{"formula": "Sc2ZrO", "sg": "P6_3/mmc, no. 194", "xc": "DFT (PBEsol)", "volume per atom [Å^3/atom]": 16.8}